Relaxed structures from a DFT study of Hf at the coincidence interface of Mo(110) with Ta-terminated WC-type TaN(0001)

They can include metastable forms and reference structures, such as a clean host or a free molecule. Learned potentials proposed many of the starting structures, and made any amorphous part.

A periodic cell (HfMo89N42Ta56), relaxed in r2SCAN with the first 43 atoms held:
188
Lattice="0 7.7175 0 -13.6428 0 0 -0.8689 -1.413 24.5561" pbc="T T T"
Mo -1.758 2.197 0.004
N -2.921 0.584 20.647
N -0.978 2.755 20.648
N -3.889 3.339 20.65
N -1.952 5.534 20.647
N -7.773 -1.166 20.66
N -10.701 -0.664 20.681
N -13.643 -0.034 20.654
N -5.828 1.098 20.654
N -8.746 1.564 20.668
N -11.68 2.104 20.679
N -6.8 3.826 20.656
N -9.723 4.302 20.677
N -12.662 4.89 20.669
N -4.857 6.083 20.653
Ta -3.247 -0.994 22.13
Ta -6.16 -0.54 22.134
Ta -9.056 -0.163 22.14
Ta -11.999 0.39 22.127
Ta -1.297 1.133 22.113
Ta -4.219 1.757 22.135
Ta -7.124 2.152 22.134
Ta -10.029 2.562 22.143
Ta -12.984 3.204 22.12
Ta -2.275 3.939 22.121
Ta -5.192 4.478 22.135
Ta -8.088 4.849 22.136
Ta -11.01 5.319 22.138
Ta -13.963 6.031 22.116
Mo -5.319 0.777 24.472
Mo -13.533 0.854 24.507
Mo -8.064 0.914 24.455
Mo -10.793 0.975 24.521
Mo -3.522 3.332 24.538
Mo -14.448 3.413 24.513
Mo -6.231 3.389 24.458
Mo -11.696 3.512 24.545
Mo -8.98 3.528 24.464
Mo -4.416 5.9 24.501
Mo -12.614 6.034 24.532
Mo -7.147 6.01 24.453
Mo -1.721 5.962 24.546
Mo -9.89 6.125 24.488
Mo -8.097 1.002 2.142
Mo -5.381 0.973 2.133
Mo -6.288 3.557 2.13
Mo -7.19 6.141 2.129
Mo -4.478 6.11 2.147
Mo -13.559 0.975 2.213
Mo -10.831 1.007 2.176
Mo -2.658 0.956 2.173
Mo -3.568 3.533 2.165
Mo -0.825 3.536 2.197
Mo -11.744 3.571 2.197
Mo -9.003 3.579 2.153
Mo -12.653 6.132 2.209
Mo -1.738 6.103 2.185
Mo -9.915 6.152 2.167
Mo -12.643 2.262 4.403
Mo -9.909 2.269 4.394
Mo -7.191 2.267 4.374
Mo -4.476 2.255 4.378
Mo -1.745 2.256 4.402
Mo -13.562 4.835 4.403
Mo -10.818 4.839 4.399
Mo -8.099 4.841 4.386
Mo -5.382 4.833 4.376
Mo -2.659 4.824 4.388
Mo -11.728 7.407 4.405
Mo -9 7.417 4.384
Mo -6.289 7.408 4.375
Mo -3.566 7.397 4.383
Mo -0.837 7.405 4.399
Mo -13.549 0.97 6.621
Mo -10.812 0.97 6.621
Mo -8.096 0.967 6.635
Mo -5.375 0.956 6.624
Mo -2.657 0.966 6.614
Mo -11.726 3.546 6.617
Mo -8.993 3.541 6.625
Mo -6.284 3.533 6.631
Mo -3.565 3.535 6.617
Mo -0.833 3.544 6.61
Mo -12.646 6.118 6.611
Mo -9.908 6.115 6.637
Mo -7.186 6.109 6.633
Mo -4.473 6.103 6.62
Mo -1.744 6.113 6.614
Mo -3.557 -0.357 8.841
Mo -11.733 -0.305 8.841
Mo -0.836 -0.335 8.799
Mo -12.659 2.246 8.794
Mo -4.47 2.222 8.849
Mo -1.734 2.227 8.814
Mo -13.559 4.827 8.818
Mo -2.643 4.797 8.826
Mo -10.798 4.874 8.809
Mo -8.976 -0.312 8.867
Mo -6.277 -0.338 8.874
Mo -7.172 2.234 8.871
Mo -9.898 2.263 8.869
Mo -8.082 4.829 8.88
Mo -5.376 4.796 8.861
Mo -2.668 0.878 11.02
Mo -3.56 3.431 11.034
Mo -12.653 6.199 11.044
Mo -5.348 0.858 11.101
Mo -13.554 0.952 11.064
Mo -10.779 0.996 11.051
Mo -8.077 0.974 11.125
Mo -6.264 3.46 11.119
Mo -0.888 3.506 11.1
Hf -11.706 3.587 11.071
Mo -8.944 3.579 11.107
Mo -4.457 5.984 11.068
Mo -7.162 6.083 11.127
Mo -1.749 6.071 11.06
Mo -9.913 6.204 11.095
Ta -6.168 -0.507 13.461
Ta -9.059 -0.133 13.456
Ta -12.016 0.43 13.464
Ta -1.318 1.12 13.476
Ta -4.232 1.776 13.46
Ta -7.13 2.183 13.461
Ta -10.032 2.587 13.455
Ta -13.047 3.208 13.517
Ta -2.301 3.944 13.482
Ta -5.204 4.506 13.458
Ta -8.098 4.885 13.455
Ta -11.015 5.369 13.469
Ta -13.966 6.015 13.476
Ta -3.259 6.733 13.466
N -10.711 -0.645 14.913
N -13.65 -0.033 14.931
N -2.932 0.592 14.948
N -5.834 1.114 14.942
N -8.753 1.585 14.928
N -11.688 2.115 14.927
N -3.901 3.349 14.949
N -6.807 3.844 14.938
N -9.732 4.32 14.918
N -12.671 4.9 14.935
N -1.961 5.541 14.947
N -4.867 6.096 14.944
N -7.778 6.571 14.936
N -0.991 2.758 14.955
Ta -6.168 -0.562 16.356
Ta -9.09 -0.058 16.351
Ta -12.015 0.491 16.353
Ta -1.299 1.09 16.36
Ta -4.222 1.664 16.358
Ta -7.141 2.178 16.355
Ta -10.065 2.689 16.352
Ta -12.988 3.261 16.365
Ta -2.276 3.862 16.363
Ta -5.197 4.413 16.356
Ta -8.116 4.917 16.352
Ta -11.04 5.445 16.353
Ta -13.966 6.036 16.357
Ta -3.249 6.625 16.358
N -10.711 -0.615 17.798
N -13.637 -0.032 17.797
N -2.92 0.554 17.798
N -5.84 1.089 17.798
N -8.762 1.598 17.798
N -11.685 2.146 17.8
N -0.97 2.739 17.8
N -3.894 3.311 17.799
N -6.813 3.83 17.798
N -9.737 4.346 17.798
N -12.661 4.915 17.8
N -1.945 5.51 17.798
N -4.867 6.062 17.798
N -7.788 6.571 17.797
Ta -3.244 -1.097 19.239
Ta -6.164 -0.57 19.241
Ta -9.086 -0.068 19.244
Ta -12.01 0.486 19.243
Ta -1.294 1.089 19.237
Ta -4.218 1.658 19.24
Ta -7.137 2.169 19.241
Ta -10.061 2.681 19.246
Ta -12.985 3.258 19.243
Ta -2.27 3.858 19.238
Ta -5.191 4.406 19.24
Ta -8.112 4.907 19.242
Ta -11.036 5.438 19.246
Ta -13.961 6.033 19.239

A periodic cell (HfMo89N42Ta56), relaxed in r2SCAN with the first 43 atoms held:
188
Lattice="0 7.7175 0 -13.6428 0 0 -0.8689 -1.413 24.5561" pbc="T T T"
Mo -1.758 2.197 0.004
N -2.921 0.584 20.647
N -0.978 2.755 20.648
N -3.889 3.339 20.65
N -1.952 5.534 20.647
N -7.773 -1.166 20.66
N -10.701 -0.664 20.681
N -13.643 -0.034 20.654
N -5.828 1.098 20.654
N -8.746 1.564 20.668
N -11.68 2.104 20.679
N -6.8 3.826 20.656
N -9.723 4.302 20.677
N -12.662 4.89 20.669
N -4.857 6.083 20.653
Ta -3.247 -0.994 22.13
Ta -6.16 -0.54 22.134
Ta -9.056 -0.163 22.14
Ta -11.999 0.39 22.127
Ta -1.297 1.133 22.113
Ta -4.219 1.757 22.135
Ta -7.124 2.152 22.134
Ta -10.029 2.562 22.143
Ta -12.984 3.204 22.12
Ta -2.275 3.939 22.121
Ta -5.192 4.478 22.135
Ta -8.088 4.849 22.136
Ta -11.01 5.319 22.138
Ta -13.963 6.031 22.116
Mo -5.319 0.777 24.472
Mo -13.533 0.854 24.507
Mo -8.064 0.914 24.455
Mo -10.793 0.975 24.521
Mo -3.522 3.332 24.538
Mo -14.448 3.413 24.513
Mo -6.231 3.389 24.458
Mo -11.696 3.512 24.545
Mo -8.98 3.528 24.464
Mo -4.416 5.9 24.501
Mo -12.614 6.034 24.532
Mo -7.147 6.01 24.453
Mo -1.721 5.962 24.546
Mo -9.89 6.125 24.488
Mo -8.101 1.014 2.144
Mo -5.384 0.984 2.135
Mo -6.291 3.568 2.128
Mo -4.481 6.122 2.146
Mo -7.195 6.151 2.132
Mo -13.561 0.987 2.214
Mo -10.834 1.017 2.179
Mo -2.658 0.967 2.175
Mo -3.571 3.543 2.164
Mo -0.826 3.547 2.197
Mo -11.747 3.583 2.198
Mo -9.006 3.59 2.153
Mo -12.656 6.146 2.211
Mo -1.741 6.114 2.186
Mo -9.919 6.163 2.167
Mo -12.65 2.284 4.404
Mo -9.918 2.291 4.398
Mo -7.201 2.288 4.377
Mo -4.485 2.276 4.375
Mo -1.754 2.28 4.399
Mo -2.665 4.847 4.387
Mo -13.566 4.856 4.407
Mo -10.821 4.861 4.396
Mo -8.105 4.863 4.382
Mo -5.391 4.853 4.375
Mo -11.733 7.43 4.403
Mo -9.008 7.438 4.388
Mo -6.298 7.429 4.375
Mo -3.572 7.417 4.385
Mo -0.839 7.428 4.404
Mo -13.56 1 6.609
Mo -10.821 1.002 6.628
Mo -8.106 1.001 6.636
Mo -5.391 0.992 6.624
Mo -2.671 1.004 6.607
Mo -11.737 3.574 6.631
Mo -9.01 3.574 6.639
Mo -6.297 3.568 6.631
Mo -3.576 3.57 6.611
Mo -0.841 3.575 6.61
Mo -12.64 6.142 6.615
Mo -7.199 6.14 6.633
Mo -4.485 6.139 6.618
Mo -1.75 6.147 6.619
Mo -9.919 6.151 6.637
Mo -3.573 -0.313 8.831
Mo -0.849 -0.301 8.778
Mo -12.639 2.338 8.798
Mo -4.485 2.267 8.837
Mo -1.746 2.277 8.809
Mo -2.665 4.838 8.815
Mo -13.572 4.874 8.814
Mo -11.735 -0.258 8.85
Mo -8.999 -0.283 8.874
Mo -6.298 -0.298 8.872
Mo -9.906 2.312 8.869
Mo -7.199 2.277 8.884
Mo -5.392 4.835 8.855
Mo -10.81 4.881 8.86
Mo -8.101 4.866 8.889
Mo -2.731 0.961 11.042
Mo -3.584 3.497 11.03
Mo -11.729 3.681 11.049
Mo -12.617 6.139 11.038
Mo -5.371 0.898 11.091
Hf -13.547 1.018 11.081
Mo -8.107 1.011 11.131
Mo -10.777 1.094 11.078
Mo -6.276 3.492 11.114
Mo -9.002 3.635 11.129
Mo -0.867 3.645 11.08
Mo -4.484 6.038 11.05
Mo -7.18 6.11 11.127
Mo -1.762 6.133 11.062
Mo -9.919 6.236 11.113
Ta -6.167 -0.502 13.461
Ta -9.049 -0.135 13.461
Ta -11.976 0.348 13.475
Ta -1.345 1.076 13.507
Ta -4.237 1.769 13.466
Ta -7.131 2.195 13.46
Ta -10.024 2.587 13.451
Ta -12.97 3.167 13.462
Ta -2.271 3.903 13.479
Ta -5.194 4.506 13.46
Ta -8.089 4.888 13.462
Ta -10.997 5.316 13.455
Ta -13.965 6.007 13.474
Ta -3.257 6.696 13.47
N -10.69 -0.663 14.922
N -13.638 -0.065 14.945
N -5.832 1.109 14.945
N -8.745 1.578 14.932
N -11.677 2.095 14.911
N -0.975 2.737 14.939
N -3.896 3.338 14.947
N -6.8 3.841 14.942
N -9.717 4.31 14.926
N -12.657 4.868 14.91
N -1.955 5.517 14.945
N -4.863 6.088 14.947
N -7.77 6.566 14.943
N -2.931 0.575 14.953
Ta -12.983 3.245 16.349
Ta -11.032 5.432 16.35
Ta -6.162 -0.568 16.358
Ta -9.082 -0.067 16.355
Ta -12.008 0.477 16.353
Ta -1.29 1.075 16.362
Ta -4.218 1.654 16.36
Ta -7.136 2.172 16.356
Ta -10.058 2.679 16.35
Ta -2.267 3.847 16.358
Ta -5.19 4.405 16.358
Ta -8.109 4.91 16.357
Ta -13.958 6.018 16.355
Ta -3.242 6.612 16.36
N -10.706 -0.625 17.798
N -13.631 -0.043 17.797
N -2.915 0.546 17.799
N -5.836 1.084 17.8
N -8.758 1.592 17.8
N -11.681 2.137 17.796
N -0.964 2.731 17.796
N -3.889 3.305 17.799
N -6.809 3.825 17.8
N -9.733 4.339 17.798
N -12.656 4.904 17.794
N -1.939 5.499 17.797
N -4.862 6.056 17.8
N -7.783 6.566 17.801
Ta -3.241 -1.102 19.239
Ta -6.162 -0.573 19.242
Ta -9.084 -0.071 19.245
Ta -12.007 0.482 19.242
Ta -1.291 1.084 19.236
Ta -4.215 1.654 19.24
Ta -7.135 2.166 19.242
Ta -10.059 2.677 19.246
Ta -12.982 3.254 19.239
Ta -2.267 3.853 19.237
Ta -5.189 4.403 19.241
Ta -8.11 4.904 19.243
Ta -11.034 5.434 19.245
Ta -13.958 6.028 19.238

A slab (HfMo89N42Ta56), relaxed in r2SCAN with the first 43 atoms held:
188
Lattice="0 7.7175 0 -13.6428 0 0 0 0 35.09" pbc="T T F"
N -2.921 0.584 13.675
N -5.828 1.098 13.682
N -8.746 1.564 13.696
N -11.68 2.104 13.707
N -0.978 2.755 13.675
N -3.889 3.339 13.678
N -6.8 3.826 13.684
N -9.723 4.302 13.704
N -12.662 4.89 13.697
N -1.952 5.534 13.675
N -4.857 6.083 13.681
N -7.773 6.551 13.688
N -10.701 7.053 13.709
N 0 7.683 13.682
Ta -1.297 1.133 15.141
Ta -12.984 3.204 15.148
Ta -2.275 3.939 15.149
Ta -0.32 6.031 15.143
Ta -11.999 0.39 15.154
Ta -4.219 1.757 15.163
Ta -7.124 2.152 15.162
Ta -10.029 2.562 15.171
Ta -5.192 4.478 15.163
Ta -8.088 4.849 15.164
Ta -11.01 5.319 15.166
Ta -3.247 6.723 15.158
Ta -6.16 7.177 15.162
Ta -9.056 7.554 15.168
Mo -5.319 0.777 17.499
Mo -13.533 0.854 17.535
Mo -8.064 0.914 17.482
Mo -10.793 0.975 17.549
Mo -6.231 3.389 17.485
Mo -0.805 3.413 17.541
Mo -8.98 3.528 17.492
Mo -4.416 5.9 17.528
Mo -7.147 6.01 17.481
Mo -9.89 6.125 17.516
Mo -2.626 0.784 17.587
Mo -3.522 3.332 17.566
Mo -11.696 3.512 17.573
Mo -12.614 6.034 17.56
Mo -1.721 5.962 17.573
Ta -12.003 0.514 6.506
Ta -1.284 1.071 6.501
Ta -4.21 1.624 6.5
Ta -7.134 2.17 6.504
Ta -10.056 2.718 6.508
Ta -12.978 3.272 6.504
Ta -2.26 3.829 6.5
Ta -5.185 4.379 6.501
Ta -8.108 4.925 6.506
Ta -11.03 5.474 6.507
Ta -0.309 6.03 6.502
Ta -3.235 6.586 6.5
Ta -6.16 7.134 6.503
Ta -9.082 7.68 6.507
N -2.911 0.523 7.968
N -5.835 1.071 7.97
N -8.758 1.614 7.976
N -11.68 2.165 7.975
N -0.961 2.725 7.97
N -3.886 3.28 7.968
N -6.809 3.824 7.972
N -9.732 4.368 7.976
N -12.655 4.924 7.974
N -1.936 5.483 7.968
N -4.86 6.035 7.969
N -7.784 6.577 7.974
N -10.706 7.125 7.976
N -13.629 7.683 7.971
Ta -12.007 0.506 9.383
Ta -1.289 1.07 9.376
Ta -4.213 1.625 9.376
Ta -7.136 2.166 9.381
Ta -10.059 2.708 9.385
Ta -12.982 3.266 9.381
Ta -2.263 3.829 9.376
Ta -5.187 4.379 9.378
Ta -8.111 4.918 9.383
Ta -11.033 5.465 9.385
Ta -0.314 6.027 9.378
Ta -3.238 6.587 9.376
Ta -6.162 7.132 9.379
Ta -9.085 7.671 9.385
N -2.914 0.534 10.819
N -5.835 1.074 10.823
N -8.758 1.602 10.832
N -11.682 2.153 10.831
N -0.964 2.729 10.821
N -3.887 3.29 10.819
N -6.809 3.822 10.825
N -9.733 4.354 10.833
N -12.657 4.916 10.827
N -1.939 5.491 10.819
N -4.861 6.042 10.821
N -7.783 6.57 10.829
N -10.707 7.11 10.833
N -13.632 7.681 10.823
Ta -12.009 0.488 12.272
Ta -1.292 1.083 12.262
Ta -4.215 1.648 12.265
Ta -7.134 2.166 12.27
Ta -10.059 2.683 12.277
Ta -12.984 3.258 12.269
Ta -2.267 3.85 12.262
Ta -5.188 4.398 12.267
Ta -8.109 4.907 12.272
Ta -11.034 5.44 12.276
Ta -0.317 6.03 12.265
Ta -3.241 6.611 12.263
Ta -6.161 7.142 12.268
Ta -9.084 7.651 12.275
Mo -4.435 2.126 19.746
Mo -9.878 2.174 19.732
Mo -7.154 2.154 19.709
Mo -10.791 4.749 19.744
Mo -8.064 4.737 19.708
Mo -5.342 4.706 19.731
Mo -8.968 7.317 19.721
Mo -6.249 7.286 19.715
Mo -1.698 2.131 19.786
Mo -12.621 2.166 19.777
Mo -13.531 4.726 19.797
Mo -2.61 4.697 19.769
Mo -11.71 7.318 19.761
Mo -3.524 7.268 19.761
Mo -0.791 7.288 19.797
Mo -13.527 0.864 21.993
Mo -10.791 0.874 21.97
Mo -8.069 0.868 21.951
Mo -5.345 0.855 21.965
Mo -2.621 0.858 21.995
Mo -11.7 3.441 21.979
Mo -8.975 3.444 21.956
Mo -6.256 3.432 21.953
Mo -3.529 3.428 21.989
Mo -0.795 3.439 21.99
Mo -12.608 6.012 21.984
Mo -9.883 6.019 21.962
Mo -7.159 6.009 21.955
Mo -4.436 5.999 21.977
Mo -1.711 6.009 21.997
Mo -12.615 2.149 24.207
Mo -1.707 2.145 24.224
Mo -9.886 2.152 24.194
Mo -7.153 2.155 24.201
Mo -4.439 2.155 24.208
Mo -13.532 4.72 24.217
Mo -10.792 4.723 24.199
Mo -8.066 4.726 24.191
Mo -5.341 4.73 24.21
Mo -2.612 4.721 24.218
Mo -11.706 7.294 24.204
Mo -8.974 7.298 24.191
Mo -6.252 7.301 24.199
Mo -3.526 7.296 24.214
Mo -0.793 7.292 24.216
Mo -13.519 0.866 26.445
Mo -10.791 0.862 26.434
Mo -8.073 0.869 26.421
Mo -2.61 0.874 26.446
Mo -11.703 3.44 26.44
Mo -8.976 3.433 26.432
Mo -6.263 3.432 26.428
Mo -3.527 3.436 26.444
Mo -0.783 3.44 26.441
Mo -12.609 6.004 26.432
Mo -9.887 6.01 26.431
Mo -7.168 6.007 26.432
Mo -4.442 6 26.442
Mo -5.331 0.851 26.471
Mo -1.719 6.021 26.479
Mo -9.885 2.134 28.559
Mo -12.606 2.168 28.565
Mo -7.176 2.154 28.578
Mo -4.483 2.225 28.58
Mo -1.705 2.15 28.567
Mo -13.512 4.718 28.584
Mo -10.794 4.73 28.56
Mo -8.077 4.701 28.562
Mo -5.343 4.73 28.563
Mo -2.565 4.657 28.583
Mo -11.703 7.297 28.565
Mo -8.979 7.286 28.562
Mo -6.347 7.303 28.578
Mo -0.698 7.29 28.582
Hf -3.525 7.299 28.858

A slab (HfMo90N42Ta56), relaxed in r2SCAN with the first 43 atoms held:
189
Lattice="0 7.7175 0 -13.6428 0 0 0 0 35.09" pbc="T T F"
N -2.921 0.584 13.675
N -5.828 1.098 13.682
N -8.746 1.564 13.696
N -11.68 2.104 13.707
N -0.978 2.755 13.675
N -3.889 3.339 13.678
N -6.8 3.826 13.684
N -9.723 4.302 13.704
N -12.662 4.89 13.697
N -1.952 5.534 13.675
N -4.857 6.083 13.681
N -7.773 6.551 13.688
N -10.701 7.053 13.709
N 0 7.683 13.682
Ta -1.297 1.133 15.141
Ta -12.984 3.204 15.148
Ta -2.275 3.939 15.149
Ta -0.32 6.031 15.143
Ta -11.999 0.39 15.154
Ta -4.219 1.757 15.163
Ta -7.124 2.152 15.162
Ta -10.029 2.562 15.171
Ta -5.192 4.478 15.163
Ta -8.088 4.849 15.164
Ta -11.01 5.319 15.166
Ta -3.247 6.723 15.158
Ta -6.16 7.177 15.162
Ta -9.056 7.554 15.168
Mo -5.319 0.777 17.499
Mo -13.533 0.854 17.535
Mo -8.064 0.914 17.482
Mo -10.793 0.975 17.549
Mo -6.231 3.389 17.485
Mo -0.805 3.413 17.541
Mo -8.98 3.528 17.492
Mo -4.416 5.9 17.528
Mo -7.147 6.01 17.481
Mo -9.89 6.125 17.516
Mo -2.626 0.784 17.587
Mo -3.522 3.332 17.566
Mo -11.696 3.512 17.573
Mo -12.614 6.034 17.56
Mo -1.721 5.962 17.573
Hf -4.607 7.574 4.369
Ta -12.004 0.525 6.501
Ta -1.278 1.073 6.476
Ta -4.212 1.652 6.522
Ta -7.125 2.171 6.479
Ta -10.044 2.729 6.503
Ta -12.974 3.266 6.502
Ta -2.266 3.826 6.489
Ta -5.18 4.379 6.459
Ta -8.117 4.918 6.5
Ta -11.033 5.477 6.505
Ta -0.311 6.026 6.496
Ta -3.201 6.549 6.536
Ta -6.22 7.11 6.548
Ta -9.085 7.68 6.502
N -2.903 0.526 7.964
N -5.839 1.078 7.968
N -8.764 1.616 7.966
N -11.681 2.167 7.971
N -0.957 2.721 7.959
N -3.88 3.299 7.969
N -6.815 3.82 7.956
N -9.734 4.367 7.974
N -12.652 4.925 7.968
N -1.907 5.464 7.98
N -4.862 6.025 7.963
N -7.82 6.568 7.99
N -10.709 7.127 7.971
N -13.625 7.684 7.961
Ta -12.008 0.507 9.382
Ta -1.287 1.068 9.372
Ta -4.212 1.626 9.381
Ta -7.137 2.166 9.377
Ta -10.06 2.708 9.385
Ta -12.98 3.265 9.38
Ta -2.259 3.827 9.377
Ta -5.189 4.381 9.372
Ta -8.114 4.915 9.385
Ta -11.034 5.465 9.384
Ta -0.309 6.027 9.379
Ta -3.235 6.588 9.383
Ta -6.164 7.132 9.389
Ta -9.089 7.673 9.386
N -2.913 0.534 10.819
N -5.835 1.075 10.824
N -8.758 1.603 10.831
N -11.682 2.153 10.831
N -0.963 2.727 10.818
N -3.888 3.291 10.818
N -6.809 3.821 10.823
N -9.733 4.354 10.833
N -12.657 4.916 10.827
N -1.936 5.49 10.819
N -4.861 6.041 10.82
N -7.786 6.57 10.83
N -10.708 7.111 10.832
N -13.632 7.682 10.822
Ta -12.009 0.488 12.272
Ta -1.292 1.083 12.261
Ta -4.215 1.649 12.265
Ta -7.134 2.166 12.269
Ta -10.059 2.683 12.277
Ta -12.984 3.258 12.269
Ta -2.267 3.85 12.262
Ta -5.188 4.397 12.265
Ta -8.109 4.906 12.272
Ta -11.034 5.44 12.276
Ta -0.317 6.03 12.265
Ta -3.241 6.611 12.264
Ta -6.161 7.142 12.269
Ta -9.084 7.651 12.275
Mo -4.437 2.126 19.746
Mo -9.879 2.173 19.734
Mo -7.158 2.153 19.708
Mo -10.792 4.747 19.747
Mo -8.065 4.736 19.711
Mo -5.345 4.705 19.73
Mo -8.971 7.315 19.721
Mo -6.251 7.286 19.715
Mo -1.696 2.129 19.784
Mo -12.622 2.165 19.781
Mo -13.529 4.726 19.797
Mo -2.609 4.696 19.769
Mo -11.709 7.318 19.761
Mo -3.524 7.267 19.759
Mo -0.79 7.285 19.798
Mo -13.523 0.862 21.992
Mo -10.792 0.871 21.975
Mo -8.071 0.867 21.955
Mo -5.349 0.854 21.962
Mo -2.622 0.857 21.989
Mo -11.699 3.439 21.983
Mo -8.977 3.443 21.959
Mo -6.257 3.431 21.956
Mo -3.531 3.425 21.981
Mo -0.796 3.434 21.993
Mo -12.609 6.009 21.989
Mo -9.885 6.018 21.967
Mo -7.164 6.008 21.954
Mo -4.44 5.996 21.971
Mo -1.711 6.006 21.993
Mo -12.616 2.148 24.214
Mo -9.886 2.148 24.203
Mo -7.161 2.15 24.198
Mo -1.705 2.148 24.215
Mo -4.437 2.15 24.204
Mo -13.526 4.72 24.214
Mo -10.796 4.721 24.209
Mo -8.068 4.722 24.198
Mo -5.346 4.723 24.201
Mo -2.616 4.721 24.213
Mo -11.706 7.293 24.212
Mo -8.977 7.294 24.199
Mo -6.255 7.295 24.199
Mo -3.527 7.294 24.209
Mo -0.794 7.293 24.215
Mo -10.795 0.861 26.448
Mo -8.07 0.862 26.441
Mo -5.346 0.86 26.443
Mo -2.619 0.861 26.449
Mo -11.705 3.433 26.45
Mo -8.978 3.434 26.443
Mo -6.255 3.433 26.441
Mo -3.529 3.434 26.448
Mo -9.886 6.006 26.445
Mo -7.162 6.006 26.44
Mo -4.438 6.006 26.445
Mo -13.527 0.861 26.453
Mo -0.796 3.433 26.452
Mo -12.616 6.006 26.452
Mo -1.708 6.006 26.451
Mo -12.618 2.145 28.574
Mo -9.887 2.143 28.573
Mo -7.162 2.147 28.57
Mo -4.436 2.152 28.573
Mo -1.706 2.151 28.575
Mo -13.529 4.719 28.575
Mo -10.797 4.715 28.573
Mo -8.07 4.717 28.571
Mo -5.345 4.724 28.571
Mo -2.616 4.724 28.574
Mo -11.707 7.288 28.574
Mo -8.978 7.289 28.572
Mo -6.253 7.295 28.57
Mo -3.526 7.297 28.574
Mo -0.796 7.294 28.575
